DFT results

compound; symmetry; system; method; remark; result
RbNa2Au3BiSb; #160; -; SevenNet-0 (machine-learned potential); -; volume 28.5 Å³ per atom
KNp2Te6; #71; (001) plane strained biaxially by +2%; DFT-PBEsol; doubtful: the k-mesh, or the interpolation on it, may be too coarse; largest spin moment on one atom 3.441 μB
Ga3AlN2As2; #156; in the In3AlN2As2 lattice; DFT-r2SCAN; doubtful: the result may have an error that comes from the set-up or the analysis; mean distance from the Ga site to its first shell of neighbours 2.320 Å
CrFePt2; C2/m; -; TM; doubtful; "density of states within about 0.4 eV of the Fermi level 0.957 states/eV per atom; spin polarisation near the Fermi level 7.19 %; largest spin moment on one atom 2.748 μB"
PdNbSe; #198; in the PdSbSe lattice; DFT-PBEsol; -; computed band gap 0.00 eV
Ti3FeCu; Fmmm; -; SOGGA; -; density of states within about 0.2 eV of the Fermi level 1.110 states/eV per atom
ordered In0.5Al0.5O; #8; -; MACE-MPA-0 (machine-learned potential); -; volume 18.1 Å³ per atom
Fe2In3; #164; (0001) plane strained biaxially by +2%; DFT-PBEsol; -; strain normal to the (0001) plane -0.682 %
PtPd3Ga4; #146; -; DFT-HSE06; -; computed band gap 0.00 eV
1T-platinum(IV) selenide; #164; (0001) plane strained biaxially by +1.5%; DFT (LDA); without LO-TO splitting; highest zone-center phonon frequency 217 cm⁻¹
TiNbCo2Cu; #65; -; r2SCAN+rVV10; -; density of states within about 0.4 eV of the Fermi level 0.791 states/eV per atom
Eu2H3Cl; P-3m1; +1.6% biaxial strain in the (0001) plane; GAM; -; volume 18.0 Å³ per atom